First-principles data

Compound; Symmetry; Case; Functional; Remark; P 2p binding-energy shift from the defect-free crystal in the initial-state approximation (average of 3 atoms 5.0 Å from the defect center) [eV]
cubic InP; No. 216; point defect In_P, charge +4; r2SCAN; "such values missed their lab check, which had only other elements; one k-point can split like atoms by about 0.3 eV"; 0.95